Computed values

[r2SCAN ΔSCF on r2SCAN+rVV10 geometries] amorphous SiO₂ surface with OH at an areal density of 4.1 nm⁻², C atom (in C4H12N, which has no bond to the surface; bonded to N and 3 C) of reacted tBuNH2 (turned into C4H12N (with H from the slab, with no bond to the surface)), coverage 0.69 per nm² (remark: not checked against measurements; one small patch, and a learned potential made the glass; the surface is metastable, as it has a lower form; other products may be lower): core-level C 1s binding-energy shift (relative to C bonded to N and 3 C in gaseous tBuNH2) = 1.00 eV, initial-state part of the C 1s shift (relative to C bonded to N and 3 C in gaseous tBuNH2) = 1.70 eV, final-state (screening) part of the C 1s shift (relative to C bonded to N and 3 C in gaseous tBuNH2) = -0.70 eV
[ωB97M-V//r2SCAN+rVV10] Si(100)-(2×1) with two H per dimer, one on each dimer atom, reaction Si-H* + butanal → Si-(butanal·H)*, 1.18 nm² cell (remark: r2SCAN+rVV10 missed its lab check on barriers): activation barrier (from the adsorbed state) = 1.31 eV, transition-state energy (relative to the separated reactants) = 0.87 eV
[r2SCAN+rVV10//rev-vdW-DF2] Al(CH3)2Cp adsorbed on Al-terminated RuAl(100) (remark: the same calculation in rev-vdW-DF2 missed its lab check): formation energy (against Al(CH3)2Cp(g)) = -1.59 eV, formation energy (against Al(s), CH4(g) and H2(g)) = 6.30 eV
[LAK on r2SCAN geometries] InGaZnO₄ in the amorphous state, O atom (bonded to 4 Zn; 2.74 Å from the defect) at interstitial H (charge -1; as H on metal; nearest metals Zn at 1.6 Å, Zn at 1.7 Å, Zn at 3.0 Å, Ga at 3.1 Å and Zn at 3.2 Å) (remark: such values missed their lab check; a learned potential made the glass; usually not the lowest form at this charge): quadrupole coupling C_Q of ¹⁷O = -1.88 MHz
[r²SCAN] amorphous InGaZnO_x (In/Ga/Zn molar ratio 5/1/6), O atom (bonded to 1 In and 3 Zn; 2.74 Å from the defect) at interstitial H (charge -1; as a hydroxyl; nearest metals Zn at 2.4 Å, Zn at 2.5 Å, Zn at 2.5 Å, Ga at 2.7 Å and In at 2.8 Å) (remark: such values missed their lab check; a learned potential made the glass; it may ionize in a larger cell; metals trap two of the electrons, and in HSE06 such forms are almost never as stable as charge +1; includes a lasting rearrangement of the glass): quadrupole coupling C_Q of ¹⁷O = -2.17 MHz, field-gradient asymmetry η = 0.77
[PBE0-D3(BJ)//ωB97X-D3(BJ)] gas-phase ion-pair process e⁻ + Ru(O₂CH)₂ → Ru(O₂CH)⁺ + O₂CH⁻ + e⁻ (remark: not checked against measurements): thermochemical threshold energy at 0 K = 8.83 eV
[RPBE on rescaled PBEsol geometries] hexagonal elemental ruthenium (Ru) (P6₃/mmc, no. 194), (20-21) surface plane, unreconstructed, terrace ending in a close pair of planes, vicinal to (10-10), lowest-energy edge termination in PBEsol, whose least coordinated atom is Ru with 8 neighbours (remark: not checked against measurements): surface energy = 2.8 J/m2
[RPBE ΔSCF on r2SCAN+rVV10 geometries] Mo(110), with half a layer of O in threefold hollows (2×1), surface Mo atom (bonded to O and 10 Mo, and to O of the adsorbate; 1.1 Å below the adsorbate-free surface's top heavy atom) beside reacted AlMe2(OiPr) (split into C4H10AlO (on Mo and O) and CH3 (on Mo)), coverage 0.89 per nm² (remark: its lab check passed, but had no case like this; other products may be lower): core-level Mo 3d5/2 binding energy (from the Fermi level, calibrated to one measured line) = 227.95 eV, core-level Mo 3d5/2 binding-energy shift (relative to the substrate's own line) = 0.06 eV
[HSE06 on r2SCAN geometries] amorphous InGaZnO_x (In/Ga/Zn molar ratio 4/2/3), In atom (bonded to 6 O; 3.53 Å from the defect) at interstitial H (charge +1; as a hydroxyl; nearest metals Zn at 2.4 Å, In at 2.4 Å, In at 2.7 Å, In at 2.8 Å and In at 3.0 Å) (remark: such values missed their lab check, which had only other elements; a learned potential made the glass): quadrupole coupling C_Q of ¹¹⁵In = -184 MHz
[DLPNO-CCSD(T)/CBS//B3LYP-D4 plus ωB97M-V/SMD solvation] the aqueous cleavage of the Si-Si bond of Si(OH)F2-SiH3 (a cluster model of silicon) by HF2⁻, 3 further explicit waters, etchant at 1 mol/L, associative path (remark: this method missed its lab check): Gibbs energy barrier at 25 °C (largest rise from the reactants or any minimum reached first) = 62.2 kJ/mol, log10 of the Eyring rate per bond in s⁻¹ (25 °C, 1 mol/L of etchant) = 1.9
[PBEsol on HSE06 geometries] monoclinic hafnium(IV) oxide, Cu in an interstitial position, charge 0, spin 1/2, about C1 symmetry, nucleus: Hf with 7 O at 2.08 to 2.26 Å and 1 Cu at 2.70 Å, 2.7 Å from the atom with the most spin (remark: hardly checked against measurements for such a metal; this charge is never the stable one; the orbital term is left out, and may be large; the isotropic part lacks core polarization): isotropic ¹⁷⁷Hf hyperfine coupling a = -1.01 MHz, axial ¹⁷⁷Hf hyperfine coupling b (A∥ = a + 2b) = 3.47 MHz
[r²SCAN] amorphous InGaZnO_x (In/Ga/Zn molar ratio 2/2/1), O atom (bonded to 2 In, 1 Ga and 1 Zn; 3.23 Å from the defect) at interstitial H (charge -1; as a hydroxyl; nearest metals Ga at 2.3 Å, In at 2.6 Å, In at 2.7 Å, Ga at 2.7 Å and In at 2.9 Å) (remark: not checked against measurements; a learned potential made the glass; the structure isn't a minimum in HSE06; metals trap two of the electrons, and in HSE06 such forms are almost never as stable as charge +1; without the cell's charged background, about 0.2 eV higher per unit of positive charge; with the core hole its sign may differ): initial-state O 1s binding-energy shift (relative to its element's mean in the defect-free film) = -0.43 eV, initial-state O 1s binding-energy shift (relative to the same atom without the defect) = -0.20 eV